Crystal; Space group; System; Method; Remark; Energy of substitution [eV]
Nb3Rh; Pm-3n; Zr substituting for Nb, 1 in 24; PET-MAD-S 1.6 (machine-learned potential); -; 0.11
Mo3Cu4Al4; #8; Ag atom occupying a Cu lattice site (Ag_Cu) (site 4 of 4), 1 in 12; AM05; doubtful: it includes the strain energy of another functional's geometry; 0.76
V10Ge7; P-31m; Sb substituting for Ge (12-fold site), 1 in 14; optB86b-vdW; doubtful: it includes the strain energy of another functional's geometry; 1.11
Cu3Au-type PtCu3; -; Be atom occupying a Pt lattice site (Be_Pt), 1 in 8; MACE-MPA-0 (machine-learned potential); -; 0.79
monoclinic Ba2BiSbO6; -; Hf atom occupying a Bi lattice site (Hf_Bi), 1 in 4; DFT-LDA; doubtful: it includes the strain energy of another functional's geometry; -5.75
A15 Mo3Al; Pm-3n; Bi substituting for Mo, 1 in 24; GGA-PBEsol; -; 3.84
NbCrP; #157; Cl atom occupying a P lattice site (Cl_P) (next to 6 Cr and 3 Nb), 1 in 9; r²SCAN; -; 3.98
CaNi2Ga; #12; Ti atom occupying a Ca lattice site (Ti_Ca) (20-fold site), 1 in 9; GGA-PBEsol; -; 1.19
fluorite-type cobalt disilicide; -; Ir atom occupying a Si lattice site (Ir_Si), 1 in 32; r²SCAN; doubtful; 0.89
Sc4Sb3Te; #65; Y atom occupying a Sc lattice site (Y_Sc) (next to 5 Sb and 1 Te), 1 in 16; r²SCAN; -; -0.43
TiCoNi2; #123; Fe atom occupying a Ni lattice site (Fe_Ni), 1 in 16; r²SCAN; -; 0.52
hexagonal hafnium diboride; -; Re atom occupying a Hf lattice site (Re_Hf), 1 in 8; SCAN; doubtful: it includes the strain energy of another functional's geometry; 3.97
nickel monosilicide (NiSi); #59; C atom occupying a Si lattice site (C_Si), 1 in 16; GGA-PBEsol; -; 3.71
ordered SnS1.8Se0.2; #156; In atom occupying a Sn lattice site (In_Sn) (site 5 of 5), 1 in 15; DFT-LDA; doubtful: it includes the strain energy of another functional's geometry; 0.61
ordered In0.25Ga0.75As0.5Sb0.5; #5; Al atom occupying an In lattice site (Al_In), 1 in 4; r2SCAN+rVV10; doubtful: it includes the strain energy of another functional's geometry; -0.28
Cd4AsSe2I; I-42m; Sb substituting for Se, 1 in 8; r2SCAN+D3(BJ)-ATM; -; 2.23